Calculated properties

Crystal & System & Theory & Remark & Result \\
\hline
Si(100)-(2×1) with one OH and one H on each dimer, all OH on the same side of the dimer row, after replacing 2.5 OH per nm² by F & reaction OH(surface) + 1/2 F2(g) → F(surface) + 1/2 O2(g) + 1/2 H2(g), 1.18 nm² cell & RPBE//r2SCAN+rVV10 & r2SCAN+rVV10 missed its lab check on metals & mean reaction energy (from zero up to this coverage) -0.73 eV \\
wurtzite gallium mononitride & vacancy-B pair (V_{Ga}–B_{Ga}), charge -3, C1 symmetry, local vibrational mode: the 2nd highest of 6 found about its light atoms, in a phonon gap & DFT-r2SCAN & its lab check passed, but had no case like this; the defect has a further local mode, which wasn't calculated; further local modes may be missing & harmonic wavenumber 496 cm-1; harmonic wavenumber (¹⁰B in place of ¹¹B at the defect's B) 499 cm-1 \\